r2SCAN molecular dynamics gives one impact of a neutral 25 eV Ar atom on (100) face of MgO with no adsorbed species (incident along the normal, on a line that passes 1.09 Å from O at the top and 1.11 Å from Mg at the top, slab at 0 K) (remark: the total energy wasn't well conserved; one trajectory, not a mean) a maximum Mg recoil energy in the slab of 6.32 eV and a maximum O recoil energy in the slab of 4.27 eV.